Compound; Space group; Case; Method; Valence band maximum below the vacuum level [eV]
CuPt-type Ga2AsSb; -; (11-20) surface, 4.2-Å-thick slab; DFT (PBE); 5.05
GeSi2N4; #11; (010) surface, 7.4-Å-thick slab; DFT-LDA; 6.06
AlB3N4; -; sheet; HSEsol; 6.46
SnS2; -; 2D form; HSEsol; 7.45